Simulation summary

CH3CH2CHC* → CH3CHCHC* + H* on Al/Rh-terminated RhAl(110) / RPBE//rev-vdW-DF2 / activation energy from the adsorbed reactant 1.01 eV
amorphous phase of In-Ga-Zn-O with 1:1:2 cation stoichiometry, Zn atom (bonded to 4 O at 1.93 to 2.09 Å) (the lower in coupling of 2 such), pristine, quenched model 6 / r2SCAN with semicore states (remark: such values missed their lab check; a learned potential made the glass) / ⁶⁷Zn C_Q 19.0 MHz
α-aluminum oxide [#167], point defect Pd_Al / r2SCAN with HSE06 band edges (remark: less sure for a partly filled d or f shell; the host's gap may be too narrow) / (+/0) level relative to the valence band maximum 3.21 eV / (+/0) level's depth below the conduction band minimum 4.90 eV / (0/-) level relative to the valence band maximum 3.91 eV / (0/-) level's depth below the conduction band minimum 4.20 eV / (-/2-) level relative to the valence band maximum 6.04 eV / (-/2-) level's depth below the conduction band minimum 2.07 eV
polar orthorhombic (Pca21) HfO2 with Gd on 6.25% of the cation sites, Ti on 3.12% of the cation sites and compensating vacancies on 1.56% of the O sites, stress-free, one quasi-random Hf29Gd2TiO63 cell, uniform polarization reversal with oxygen crossing the cation planes, through Pbcm / HSE06 on r2SCAN+rVV10 geometries (remark: not checked against measurements) / ΔEsw (switching barrier) 175.4 meV per formula unit
reactant complex of the gas-phase protolysis Rh(C2H4)2Cp + HCl → Rh(C2H4)2Cl + CpH, spin singlet / ωB97X-D3(BJ) / molar entropy at 298 K and 1 bar referenced to the isolated reactants -142.9 J/(mol K) / Hirshfeld fragment charge (first reactant) 0.06 e
P2/Mo(110) / rev-vdW-DF2 (remark: this method missed its lab check; some starts fell apart, so it may be short-lived) / E_f (vs. PH3(g), H2(g)) -3.46 eV
Cl_O in amorphous In-Ga-Zn-O (In:Ga:Zn = 1:1:4), original O-site coordination: 1 Ga + 2 Zn at 1.82, 1.90 and 1.94 Å, respectively / HISS (remark: a learned potential made the glass; not checked against measurements; one site in one model) / (+/-) level's depth below the conduction band minimum -0.07 eV
one additional N atom incorporated in an amorphous WN matrix, over-barrier hopping only, averaged over simulation cells / RPBE + harmonic transition-state theory on rescaled r2SCAN geometries and vibrations (remark: not checked against measurements; a cell of the glass isn't fully settled; a saddle's energy may be too low, if the glass itself settled; one hop may have a higher saddle; leaves out a cell with no converged saddle; exchange with the host's own atoms wasn't searched, and may be easier; for H in metallic glasses such barriers are mostly above the measured ones; a learned potential made the glass; may be off by several orders of magnitude) / base-10 logarithm of the diffusivity in m²/s at 25 °C -49.2 / base-10 logarithm of the diffusivity in m²/s at 100 °C -40.6 / base-10 logarithm of the diffusivity in m²/s at 400 °C -25.4
non-crystalline InGaZnO4 formed by cooling at 3 kelvin per picosecond, O atom (neighbours Ga at 1.88 Å (which has 4 O), Ga at 1.89 Å (3 O), Ga at 1.92 Å (4 O); 3.01 Å from the defect) at an O vacancy (charge 0; the missing O was bonded to 1 In and 2 Ga; nearest metals Ga at 1.7 Å, In at 1.9 Å, Ga at 2.4 Å, In at 3.3 Å and Ga at 3.4 Å) / LAK on r2SCAN geometries (remark: such values missed their lab check; a learned potential made the glass) / ¹⁷O quadrupole coupling C_Q (eQV_zz/h) 4.73 MHz / η (EFG) 0.64
fluorinated (110) face of rutile-phase SnO2 carrying 9.3 fluorine atoms per square nanometer, reaction Sn* + 4 F* + 2 H2(g) → Sn vacancy + SnH2F2(g) + 2 HF(g) at a top Sn atom (originally bonded to 5 O and 1 F), 1.29 nm^2 surface supercell / HSE06-D3(BJ)//r2SCAN+rVV10 (remark: r2SCAN+rVV10 missed its lab check on which materials etch; sensitive to the slab's thickness) / ΔE_rxn per atom removed (overall reaction) 5.91 eV
vacancy-compensated layered hexagonal Al0.75Sc0.25N (buckling fixed at zero, 6.25 cation% Zn, 2.08% of N sites vacant), zero pressure, one Al33Sc12Zn3N47 SQS / r2SCAN (remark: not checked against measurements) / relative energy (wurtzite phase = 0) 119.9 meV per formula unit
RhCl(CO)3⁻(g) → Rh(CO)3⁻(g) + Cl(g) / ωB97M-V//ωB97X-D3(BJ) (remark: not checked against measurements) / 0 K dissociation energy 3.00 eV
an isolated pair of neutral Rb and Sb atoms, lowest electronic state found, relative to the separate atoms / scalar-relativistic r2SCAN (remark: not checked against measurements) / potential energy of interaction with the atoms 0.7 Å apart 958.4 eV / potential energy of interaction with the atoms 0.8 Å apart 582.1 eV / potential energy of interaction with the atoms 0.9 Å apart 362.9 eV / potential energy of interaction with the atoms 1 Å apart 235.7 eV / potential energy of interaction with the atoms 1.1 Å apart 158.4 eV / potential energy of interaction with the atoms 1.2 Å apart 108.8 eV
Sn + Ta system (two neutral atoms in free space), Φ = V/VC, with VC the bare-nucleus Coulomb repulsion, lowest electronic state found / scalar-relativistic r2SCAN (remark: not checked against measurements) / screening function at r = 0.9 Å 0.00749 / screening function at r = 1 Å 0.00527
elementary step Al(CH3CH(CH2)CH3)Br* → CH3CH(CH2)CH3* + AlBr* on Al3Ta(110) (Al termination) / harmonic transition-state theory on r2SCAN+rVV10//rev-vdW-DF2 (remark: the same calculation in rev-vdW-DF2 missed its lab check on barriers) / log₁₀ of the forward rate constant kf (s⁻¹) at 200 °C 0.5 / log₁₀ of the forward rate constant kf (s⁻¹) at 300 °C 2.6 / log₁₀ of the forward rate constant kf (s⁻¹) at 400 °C 4.0
Sn-doped anatase TiO2 (1 Sn replacing Ti per 8 f.u.), film with +2% equibiaxial strain in the (001) plane, P-42m symmetry, undistorted anatase axes ordered a ≤ b / LDA (remark: not checked against measurements; functionals disagree on whether it's polar; includes local shifts around the defects) / ionic polarization P_ion (nominal charges) 0.0 μC cm⁻²
one Ir adatom at the triangular-microfaceted B step of the Cu(111) surface / r2SCAN+rVV10 (remark: this method missed its lab check on metal adatoms; one such structure, met by chance) / adsorption energy relative to the gas-phase atom after incorporation into or restructuring of the surface -6.458 eV
amorphous phase of In-Ga-Zn-O with 4:2:3 cation stoichiometry, O atom (bonded to 1 In and 2 Zn; 3.48 Å from the defect) at an O vacancy holding two H (charge +2; as one H on metal and a hydroxyl; the missing O was bonded to 3 In; nearest metals In at 2.0 Å, In at 2.2 Å, In at 2.2 Å, Ga at 3.0 Å and Zn at 3.1 Å) / r2SCAN (remark: such values missed their lab check; a learned potential made the glass) / ¹⁷O quadrupole coupling C_Q (eQV_zz/h) 4.43 MHz / η (EFG) 0.68
gas-phase reaction Si(NMe2)3(OEt) → Si(NMe2)2(OEt) + NMe2 / a collision-limit estimate on ωB97M-V//PBE0-D3(BJ) (remark: not checked against measurements) / log10(k∞,max/s⁻¹) at 200 °C -26.5 / log10(k∞,max/s⁻¹) at 300 °C -18.3 / log10(k∞,max/s⁻¹) at 400 °C -12.5
C interstitial located at the Sigma 5 (310)[001] symmetric tilt boundary in fluorite NiSi2, one impurity atom per 0.92 nm² / RPBE (remark: not checked against measurements) / E_seg at the most stable site, relative to a bulk NiSi2 interstitial site (negative = bound) -2.01 eV
SiHF-Si bond cleavage on model Si(100) (edge of a Si10 cage, H caps, etchant: OH⁻, solvent: water), microsolvated by 3 extra waters, 1 mol/L etchant, associative route / r2SCAN-D4/SMD//B3LYP-D4 (remark: this method missed its lab check) / free energy of the pre-reaction complex with respect to the isolated reactants at 25 °C 39.4 kJ mol⁻¹ / ΔG for forming the first intermediate, an adduct, from the separate reactants at 25 °C -23.2 kJ mol⁻¹ / G(INT2) − G(separated reactants) at 25 °C (bond broken, new group on the center) -23.7 kJ mol⁻¹ / Gibbs free energy of TS3 (H transfer) relative to the separated reactants at 25 °C -22.1 kJ mol⁻¹ / G(product complex) − G(separated reactants) at 25 °C -91.1 kJ mol⁻¹
ordered In0.125Al0.875N [#8], point defect Ni_Al, ordered compound, not a random alloy, Wyckoff site 2a, 4 × N at d_avg = 1.91 Å / HSE06 (remark: this method missed its lab check on levels) / ZPL energy for electron capture by the 0 charge state 2.70 eV / reorganization energy for electron capture by the q = 0 defect 0.65 eV / mean phonon energy ħω for electron capture at q = 0 84 meV / lower bound to the Huang-Rhys S factor for electron capture at a centre in charge state 0 7.7 / configuration-coordinate crossing-point barrier for electron capture by the 0 charge state 1.62 eV / peak emission energy Eem for electron capture at charge 0 (if radiative) 2.05 eV
SiH2Cl2 on clean NiSi(010) (Pnma setting, b the shortest axis), undissociated, 0.89 molecules/nm² / r2SCAN+rVV10 (remark: the thin slab distorts; the surface is metastable, as it has a lower form; at best metastable, as a reacted form is lower in r2SCAN+rVV10) / energy cost of deforming the surface to its adsorbed geometry 0.29 eV / deformation energy of the adsorbate 3.79 eV / adsorbate-surface interaction energy E_int at the adsorbed geometry -5.69 eV / nonlocal vdW term of the adsorption energy -0.43 eV / ΔZPE of adsorption -0.02 eV / harmonic wavenumber of the highest-frequency adsorbate mode 2225 1/cm
amorphous phase of In-Ga-Zn-O with 5:1:6 cation stoichiometry, 20 non-hydroxyl O atoms (those within 4 Å of the defect) at an O vacancy holding two H (charge +2; as one H on metal and a hydroxyl; the missing O was bonded to 2 In and 1 Ga; nearest metals Ga at 1.7 Å, In at 2.1 Å, Zn at 3.2 Å, In at 3.3 Å and Zn at 3.4 Å) / r2SCAN (remark: not checked against measurements; a learned potential made the glass; without the cell's charged background, about 0.2 eV higher per unit of positive charge) / site-averaged initial-state O 1s CLBE shift relative to the same sites without the defect 0.00 eV
bare Ru(0001) vs. methylated amorphous SiO2 standing in for SiOCH, σ(Si-CH3) = 2.8 nm⁻², σ(OH) = 1.4 nm⁻², initial uptake of tricarbonyl(trimethylenemethane)ruthenium after the inhibitor pentanenitrile (100 Pa; a layer with a one-molecule gap in each cell wherever it stays), precursor pressure of 10 Pa / transition-state theory on r2SCAN+rVV10 (no better than guessing on published processes) (remark: this method missed its lab check on sticking probabilities; first steps on ideal surfaces, not a film's selectivity; one patch of a glass that a learned potential made; the slab may have a lower form; this approach missed its lab check on selectivity; uptake on Ru(0001) may be too high; uptake on SiOCH may be too low) / decadic logarithm of the uptake rate ratio r(Ru(0001))/r(SiOCH) at 150 °C 11.0
reaction Rh(CH2CHCH2)(CO)2(g) → Rh(s) + 3/2 C2H2(g) + 2 CO(g) + H2(g) / RPBE//rev-vdW-DF2 (remark: this method missed its lab check, putting depositions too far uphill) / ZPE-uncorrected reaction energy (electronic energies only) 4.52 eV / Gibbs free energy of reaction at 200 °C and 1 bar partial pressure of each gas 1.82 eV / Gibbs free energy of reaction at 300 °C and 1 bar partial pressure of each gas 1.34 eV / Gibbs free energy of reaction at 400 °C and 1 bar partial pressure of each gas 0.86 eV
hafnium silicate (HfSiO4) [#141], point defect Vac_Si, charge -3, spin 1/2, about Cs symmetry, nucleus: Hf with 8 O at 1.97 to 2.42 Å, 2.13 Å from the atom with the most spin / HSE06 (remark: this charge is never the stable one; the isotropic part lacks core polarization) / hafnium-177 hyperfine interaction tensor eigenvalue closest to zero -0.34 MHz / ¹⁷⁷Hf principal hyperfine coupling constant (middle by magnitude) -1.16 MHz / ¹⁷⁷Hf A-tensor eigenvalue of largest magnitude 3.67 MHz
indium phosphide (InP), H_i-Be_In associate, charge 0, C3v symmetry, local vibrational mode: the 2nd highest of 7 found about its light atoms, 2-fold degenerate / RPBE at r2SCAN's lattice (remark: further local modes may be missing) / vibrational wavenumber in the harmonic approximation using a cell with 64 sites and a single k point 582 1/cm
anatase TiO2:Mg,W (1 Mg and 1 W at Ti sites, 8-formula-unit cell), lowest-energy configuration in the search, zero-stress geometry, symmetry P-42m, a ≤ b along the parent anatase axes / PBEsol (remark: the same calculation in PBEsol on the r2SCAN+rVV10 structure missed its lab check) / high-frequency dielectric constant along a 6.21 / ε∞ (E ∥ b) 6.21 / high-frequency relative permittivity parallel to the c axis 5.76
reaction TiBr4(g) + SiCl4(g) + 4 H2(g) → TiSi(s) + 4 HBr(g) + 4 HCl(g) / rev-vdW-DF2 (remark: this method missed its lab check, putting depositions too far uphill) / ZPE-uncorrected reaction energy (electronic energies only) 6.29 eV / Gibbs free energy of reaction at 200 °C and 1 bar partial pressure of each gas 4.76 eV / Gibbs free energy of reaction at 300 °C and 1 bar partial pressure of each gas 4.45 eV / Gibbs free energy of reaction at 400 °C and 1 bar partial pressure of each gas 4.15 eV
centrosymmetric orthorhombic (Pbcn) Hf0.5Zr0.5O2 with Ce dopants on 6.25% of the metal sites, polar-phase (111) in-plane lattice, ε∥ = +3%, this phase in its lowest-energy epitaxial orientation, single quasirandom Hf15Zr15Ce2O64 supercell / HSE06 on r2SCAN+rVV10 geometries (remark: not checked against measurements) / offset of the highest occupied level from that of the polar Pca2_1 film, aligned at the anions -0.22 eV / conduction-band offset relative to the polar Pca21 film (anion-aligned) -0.03 eV
reaction GeClI3(g) + e⁻ → GeClI2⁻(g) + I(g) / CCSD(T)//ωB97X-D3(BJ) (remark: not checked against measurements) / Eth (thermochemical, 0 K) -1.45 eV